{"compound": "HgCu2SiSe4", "space_group": "I-42m", "method": "r²SCAN", "net magnetic moment μ [μ_B/atom]": 0.00}
{"compound": "Al4Si3O12", "space_group": "C2/c", "method": "r²SCAN", "net magnetic moment μ [μ_B/atom]": 0.00}
{"compound": "Sr3SnTe4", "space_group": "R-3m", "method": "HSE", "net magnetic moment μ [μ_B/atom]": 0.00}
{"compound": "ZnSbO3F", "space_group": "Cm", "method": "r2SCAN+rVV10", "net magnetic moment μ [μ_B/atom]": 0.00}
{"compound": "Th2BaSb2S", "space_group": "P4/nmm", "method": "r2SCAN+rVV10", "net magnetic moment μ [μ_B/atom]": 0.00}
{"compound": "LiUO3Br", "space_group": "Imma", "method": "r2SCAN+D4", "net magnetic moment μ [μ_B/atom]": 0.00}
{"compound": "AuFe3MnN4", "space_group": "R3m", "method": "r²SCAN", "net magnetic moment μ [μ_B/atom]": 0.00}
{"compound": "NiCuBi2", "space_group": "P-3m1", "method": "r²SCAN", "net magnetic moment μ [μ_B/atom]": 0.00}
{"compound": "NiCo5GeSi", "space_group": "P2_1/m", "method": "r²SCAN", "net magnetic moment μ [μ_B/atom]": 0.96}
{"compound": "TiNb2MoO10", "space_group": "P21/m", "method": "rev-vdW-DF2", "net magnetic moment μ [μ_B/atom]": 0.00}
{"compound": "Ta4Ti9LiNS25", "space_group": "P3", "method": "r²SCAN", "net magnetic moment μ [μ_B/atom]": 0.00}
{"compound": "InLa4RbSb2Te2", "space_group": "R-3m", "method": "r2SCAN+rVV10", "net magnetic moment μ [μ_B/atom]": 0.00}
{"compound": "SnSr2O4", "space_group": "Pbam", "method": "r²SCAN", "net magnetic moment μ [μ_B/atom]": 0.00}
{"compound": "Al8B4C3", "space_group": "R-3c", "method": "r²SCAN", "net magnetic moment μ [μ_B/atom]": 0.00}
{"compound": "Cs6Cu3FeTa2Se4S8", "space_group": "Fddd", "method": "r²SCAN", "net magnetic moment μ [μ_B/atom]": 0.12}
{"compound": "Pa2Sr2O7", "space_group": "Fd-3m", "method": "r²SCAN", "net magnetic moment μ [μ_B/atom]": 0.00}
{"compound": "ReTa7Cs8Si8S40", "space_group": "P1", "method": "HSEsol", "remark": "the magnetic order is undecided", "net magnetic moment μ [μ_B/atom]": 0.03}
{"compound": "Sr2LaSb3O11", "space_group": "Pn-3", "method": "r²SCAN", "net magnetic moment μ [μ_B/atom]": 0.00}
{"compound": "Co4GeC13O13", "space_group": "P-1", "method": "r2SCAN+rVV10", "net magnetic moment μ [μ_B/atom]": 0.00}
{"compound": "CaNi2Ga", "space_group": "Pmma", "method": "r²SCAN", "net magnetic moment μ [μ_B/atom]": 0.00}
{"compound": "MnSnAs2", "space_group": "I-42d", "method": "r²SCAN", "net magnetic moment μ [μ_B/atom]": 0.00}
{"compound": "GaNaSi2O6", "space_group": "P4_32_12", "method": "r²SCAN", "net magnetic moment μ [μ_B/atom]": 0.00}
{"compound": "ZrTiSi4B8H32F16", "space_group": "C222", "method": "r2SCAN+rVV10", "net magnetic moment μ [μ_B/atom]": 0.00}
{"compound": "Ca2NBr", "space_group": "R-3m", "method": "r²SCAN", "net magnetic moment μ [μ_B/atom]": 0.00}